{"formula": "VCrMoMn3", "sg": "I4/mmm", "xc": "PBEsol", "remark": "doubtful: the cell and its end members may not have kept one structure", "ΔH_mix relative to VCr2Mn3 (P4/mmm) and VMo2Mn3 (P4/mmm) [meV/atom]": 16.99}